r²SCAN+U ΔSCF, scaled to measurement predicts that strontium hydride chloride [P4/nmm] has an estimated energy of Eu²⁺'s lowest 4f-5d absorption of 3.04 eV. r²SCAN+U ΔSCF, scaled to measurement predicts that calcium silicon nitride [P2_12_12_1] has an estimated energy of Eu²⁺'s lowest 4f-5d absorption of 2.22 eV. r²SCAN+U ΔSCF estimate, scaled to measurement gives K5AlO4 [I222] (site: K1) an estimated energy of Eu²⁺'s lowest 4f-5d absorption of 1.54 eV. r²SCAN+U ΔSCF, scaled to measurement gives KCa(N3)3 [R-3m] an estimated energy of Eu²⁺'s lowest 4f-5d absorption of 2.54 eV. r²SCAN+U ΔSCF, scaled to measurement gives RbBe2F5 [P4132] an estimated energy of Eu²⁺'s lowest 4f-5d absorption of 3.30 eV. r²SCAN+U ΔSCF, scaled to measurement predicts that K3Na2AlO4 (potassium sodium aluminum oxide) [P1] has an estimated energy of Eu²⁺'s lowest 4f-5d absorption of 1.54 eV. r²SCAN+U ΔSCF, scaled to measurement predicts that KMgP (potassium magnesium phosphide) [P4/nmm] has an estimated energy of Eu²⁺'s lowest 4f-5d absorption of 2.58 eV. r²SCAN+U ΔSCF, scaled to measurement predicts that KSrP (potassium strontium phosphide) [Pnma] has an estimated energy of Eu²⁺'s lowest 4f-5d absorption of 2.20 eV.